DFT results

We ran HSE06 on Zn2Sn2AsBi2Sb [P1] and found that its formation enthalpy is -0.07 eV/atom.
When CuMgNaSe₂ [P2/c, no. 13] is calculated with HSE06 (remark: doubtful: it includes the strain energy of another functional's geometry), the formation enthalpy is -0.99 eV/atom.
We ran r²SCAN on F₆SiSr [Fm3̄m, no. 225] and found that its formation enthalpy is -3.72 eV/atom.
When BaCl₆MgTl₂ [R3̄, no. 148] is calculated with r²SCAN+rVV10+SOC, the formation enthalpy is -1.97 eV/atom.
We ran PBEsol on Au₂CaP₂Sr [Imm2, no. 44] and found that its formation enthalpy is -0.93 eV/atom.
We ran PBEsol on CaSe₃Sr₂ [P3̄m1, no. 164] and found that its formation enthalpy is -2.06 eV/atom.
When CuGaMg₂Se₄ [I4̄2m, no. 121] is calculated with PBEsol, the formation enthalpy is -0.81 eV/atom.
When As₅In₈PSb₂ [R3m, no. 160] is calculated with r²SCAN, the formation enthalpy is -0.32 eV/atom.
We ran WC on Ag₈HfSc [P4/m, no. 83] and found that its formation enthalpy is -0.15 eV/atom.
We ran AM05 on Cd₂SSe₂Zn [Imm2, no. 44] and found that its formation enthalpy is -0.59 eV/atom.
We ran PBEsol on CdMgS₃Zn [Imm2, no. 44] and found that its formation enthalpy is -0.95 eV/atom.
When Pd₇Sr [Fm3̄m, no. 225] is calculated with SevenNet-l3i5 (machine-learned potential), the formation enthalpy is -0.17 eV/atom.
When B₂CaS₆Si [P1, no. 1] is calculated with PBEsol, the formation enthalpy is -0.86 eV/atom.
We ran TM on AsNbP₂Ta₂ [Amm2, no. 38] and found that its formation enthalpy is -0.92 eV/atom.
When ordered GaAs₀.₅Sb₀.₅ [Pmm2, no. 25] is calculated with LAK (remark: doubtful: it includes the strain energy of another functional's geometry), the formation enthalpy is -0.34 eV/atom.
When BaCrOS [P2₁/m, no. 11] is calculated with r²SCAN, the formation enthalpy is -1.95 eV/atom.